A substitutional nitrogen impurity at the oxygen site (next to 3 In and 1 Zn) in cubic CdZnIn4O8 (F-43m, cubic) (12.5% N doping) was studied in PBE+U, where its net spin magnetic moment per cell equals 1 μB and its maximum atom-resolved spin moment equals 0.511 μB.